Computed values

Within r2SCAN, LiBaNpF8 [I-4] is found to have a net magnetic moment μ of 0.18 μ_B/atom.

PRhV [P$\bar{6}$2m] was studied in r2SCAN, where its net magnetic moment μ equals 0.00 μ_B/atom.

Within r2SCAN, CrRu$_{3}$V$_{4}$ [Pmmm] is found to have a net magnetic moment μ of 0.19 μ_B/atom.

Ba5Ag2Ga [I4/mcm] was studied in r2SCAN, where its net magnetic moment μ equals 0.05 μ_B/atom.

C$_{24}$H$_{28}$Co$_{2}$ [P$\bar{1}$] was studied in r²SCAN+rVV10, where its net magnetic moment μ equals 0.00 μ_B/atom.

Al$_{3}$Co$_{2}$Ni [P4/mmm] was studied in r2SCAN, where its net magnetic moment μ equals 0.00 μ_B/atom.

Within r2SCAN, In$_{3}$PdY$_{2}$ [Pmm2] is found to have a net magnetic moment μ of 0.04 μ_B/atom.

Br$_{8}$CaCsMn$_{2}$ [P$\bar{3}$] was studied in r²SCAN+U+rVV10, where its net magnetic moment μ equals 0.75 μ_B/atom.

Within r2SCAN, Zr2CuAl3 [P63/mmc] is found to have a net magnetic moment μ of 0.23 μ_B/atom.

C$_{18}$H$_{8}$Cl$_{2}$CuI$_{2}$N$_{2}$O$_{2}$ [P2$_{1}$/c] was studied in r²SCAN+rVV10, where its net magnetic moment μ equals 0.03 μ_B/atom.

NiSc$_{2}$Si$_{2}$ [C2/m] was studied in r2SCAN, where its net magnetic moment μ equals 0.13 μ_B/atom.

Ba2Cu4USe6 [P21/c] was studied in r2SCAN, where its net magnetic moment μ equals 0.15 μ_B/atom.